DFT results

PW91 run on cubic MgLu2Se4 [Fd-3m, cubic] (remark: doubtful: it includes the strain energy of another functional's geometry) finished: heat of formation = -1.73 eV per atom
PBEsol run on Ga2Al3P4As [R3m] finished: heat of formation = -0.47 eV per atom
PET-OMat-S (machine-learned potential) run on hexagonal Fe7Si4 [P-6m2, hexagonal] finished: heat of formation = -0.27 eV per atom
r2SCAN run on ZrTiN2 [P4/mmm] finished: heat of formation = -1.91 eV per atom
MACE-MPA-0 (machine-learned potential) run on orthorhombic NaLiTa2O6 [Cmmm, orthorhombic] finished: heat of formation = -2.79 eV per atom
PBE+D3(BJ) run on tetragonal MgPbF6 [P4/mmm, tetragonal] finished: heat of formation = -2.30 eV per atom
revPBE run on hexagonal Cs3Bi [P6_3/mmc, hexagonal] (remark: doubtful: it includes the strain energy of another functional's geometry) finished: heat of formation = -0.22 eV per atom
PET-MAD-S 1.6 (machine-learned potential) run on trigonal SnSi7C4 [P3m1, trigonal] (remark: doubtful: it includes the strain energy of another functional's geometry) finished: heat of formation = 0.15 eV per atom
PBE+D3(BJ) run on O3-NiO2 finished: heat of formation = -0.68 eV per atom
PBEsol run on Na4MgAu [I422] finished: heat of formation = -0.09 eV per atom
LAK run on Ba2AlTaO6 [P4/mmm] finished: heat of formation = -3.28 eV per atom
r2SCAN run on rhombohedral In3GaO6 [R3, rhombohedral] (remark: doubtful: it includes the strain energy of another functional's geometry) finished: heat of formation = -1.89 eV per atom
PBE run on hexagonal MoN [P6_3/mmc, hexagonal] finished: heat of formation = -0.62 eV per atom [lab value: MoN (phase not stated): formation enthalpy -70 kJ/mol]
PET-OMAD-S+D3(BJ) (machine-learned potential) run on GaAl6SbAs6 [Imm2] finished: heat of formation = -0.29 eV per atom
optB88-vdW run on SnGeSeTe [R3m] (remark: doubtful: it includes the strain energy of another functional's geometry) finished: heat of formation = -0.31 eV per atom
PET-OMAD-S+D3(BJ) (machine-learned potential) run on hexagonal InGaSe2 [P-6m2, hexagonal] finished: heat of formation = -0.45 eV per atom